DFT results

Formula; Space group; Case; Functional; Remark; Result
cubic MgO₂; -; under uniaxial strain of +3% in the [001] direction, other dimensions fixed; HSE; -; lowest q = 0 optical phonon frequency ν_opt (minus sign if imaginary) 222.0 cm^-1
rhombohedral MgCaAsCl; R3̄m; -; PBEsol+D3(BJ); doubtful: it relaxed to a cell whose proportions differ from the given one's by over 8%; formation energy -1.6 eV atom⁻¹
rhombohedral ordered ZnS₀.₂₅Te₀.₇₅; R3m; -; GAM; -; calculated energy band gap 0.8 eV
NaCuC2; P4/mmm; -; GGA-PBEsol; -; bulk modulus K 46 GPa